Computed values

When ordered CaMg$_{0.25}$Zn$_{0.75}$ [R$\bar{3}$m] is calculated with r²SCAN, the nearest-neighbour Ca–Zn distance is 3.08 angstrom and the nearest-neighbour Ca–Mg distance is 3.28 angstrom. When LiNbO$_3$ [Pnma] is calculated with r²SCAN, the nearest-neighbour Nb–O distance is 1.98 angstrom and the nearest-neighbour Li–O distance is 1.99 angstrom. We ran r2SCAN+rVV10 on Fr$_2$LiSmI$_6$ [Fm$\bar{3}$m] and found that its nearest-neighbour Li–I distance is 2.94 angstrom, its nearest-neighbour Sm–I distance is 3.05 angstrom and its nearest-neighbour Fr–I distance is 4.24 angstrom. When RbGeIO$_6$ [P312] is calculated with r²SCAN, the nearest-neighbour I–O distance is 1.89 angstrom, the nearest-neighbour Ge–O distance is 1.91 angstrom and the nearest-neighbour Rb–O distance is 2.88 angstrom. When K2Cr2NpS6 [C2/m] is calculated with r²SCAN, the nearest-neighbour Cr–S distance is 2.45 angstrom, the nearest-neighbour Np–S distance is 2.68 angstrom and the nearest-neighbour K–S distance is 3.12 angstrom. We ran r2SCAN+U on LiNpO$_2$(PO$_4$) [P$\bar{1}$] and found that its nearest-neighbour P–O distance is 1.52 angstrom, its nearest-neighbour Np–O distance is 1.76 angstrom and its nearest-neighbour Li–O distance is 2.01 angstrom. We ran r²SCAN on MgIr$_2$Al$_2$ [P4/mbm] and found that its nearest-neighbour Ir–Al distance is 2.53 angstrom and its nearest-neighbour Mg–Al distance is 2.82 angstrom. We ran r²SCAN on WRu2Ir [Amm2] and found that its nearest-neighbour W–Ru distance is 2.68 angstrom, its nearest-neighbour Ru–Ir distance is 2.69 angstrom and its nearest-neighbour spacing d(Ru–Ru) is 2.69 angstrom. We ran r²SCAN on NbNi$_4$Rh [F$\bar{4}$3m] and found that its nearest-neighbour spacing d(Ni–Ni) is 2.32 angstrom, its nearest-neighbour Nb–Ni distance is 2.74 angstrom and its nearest-neighbour Ni–Rh distance is 2.74 angstrom. We ran r²SCAN on PtCu$_2$Zn$_6$ [P$\bar{3}$m1] and found that its nearest-neighbour spacing d(Zn–Zn) is 2.52 angstrom, its nearest-neighbour Cu–Zn distance is 2.54 angstrom and its nearest-neighbour Pt–Zn distance is 2.58 angstrom. When Na$_2$AgPbF$_8$ [Cmmm] is calculated with r²SCAN, the nearest-neighbour Ag–F distance is 2.01 angstrom, the nearest-neighbour Pb–F distance is 2.06 angstrom and the nearest-neighbour Na–F distance is 2.25 angstrom. We ran r2SCAN+U on V3O2F5 [Immm] and found that its nearest-neighbour V–O distance is 1.90 angstrom and its nearest-neighbour V–F distance is 1.95 angstrom. We ran r²SCAN on CuRhSe2 [P21/m] and found that its nearest-neighbour Cu–Se distance is 2.28 angstrom and its nearest-neighbour Rh–Se distance is 2.46 angstrom. We ran r²SCAN on V$_6$FeIn [Pm$\bar{3}$] and found that its nearest-neighbour spacing d(V–V) is 2.26 angstrom, its nearest-neighbour V–Fe distance is 2.66 angstrom and its nearest-neighbour V–In distance is 2.72 angstrom. When Sc$_6$AgZn$_5$ [Cmmm] is calculated with r²SCAN, the nearest-neighbour Sc–Zn distance is 2.87 angstrom and the nearest-neighbour Sc–Ag distance is 2.91 angstrom. When La$_4$Pd$_{12}$Al [Im$\bar{3}$m] is calculated with r²SCAN, the nearest-neighbour Pd–Al distance is 2.47 angstrom, the nearest-neighbour spacing d(Pd–Pd) is 2.82 angstrom and the nearest-neighbour La–Pd distance is 3.04 angstrom. We ran r²SCAN on Ba$_2$LaTeO$_6$ [C2/m] and found that its nearest-neighbour Te–O distance is 2.07 angstrom, its nearest-neighbour La–O distance is 2.37 angstrom and its nearest-neighbour Ba–O distance is 2.71 angstrom. When AgIn2GaSn [P4/nmm] is calculated with r²SCAN, the nearest-neighbour spacing d(Ga–Ga) is 2.78 angstrom, the nearest-neighbour Ag–In distance is 2.79 angstrom and the nearest-neighbour Ga–Sn distance is 3.03 angstrom. When Zr$_2$ZnC [R$\bar{3}$m] is calculated with r²SCAN, the nearest-neighbour Zr–C distance is 2.31 angstrom and the nearest-neighbour Zr–Zn distance is 2.93 angstrom. When Sr$_3$Zn$_2$Sb$_4$ [C2/m] is calculated with r2SCAN+rVV10, the nearest-neighbour Zn–Sb distance is 2.75 angstrom and the nearest-neighbour Sr–Sb distance is 3.24 angstrom. When BaCaGe [P4/nmm] is calculated with r²SCAN, the nearest-neighbour Ca–Ge distance is 3.07 angstrom and the nearest-neighbour Ba–Ge distance is 3.32 angstrom. When CaLa$_2$IrO$_6$ [P2$_1$/c] is calculated with r²SCAN, the nearest-neighbour Ir–O distance is 2.00 angstrom, the nearest-neighbour Ca–O distance is 2.24 angstrom and the nearest-neighbour La–O distance is 2.40 angstrom. When AgCrTiS$_4$ [P2] is calculated with r²SCAN, the nearest-neighbour Ti–S distance is 2.38 angstrom, the nearest-neighbour Cr–S distance is 2.40 angstrom and the nearest-neighbour Ag–S distance is 2.61 angstrom. We ran r2SCAN+U on CoPtSnO6 [P42nm] and found that its nearest-neighbour Pt–O distance is 1.94 angstrom, its nearest-neighbour Co–O distance is 1.95 angstrom and its nearest-neighbour Sn–O distance is 2.03 angstrom.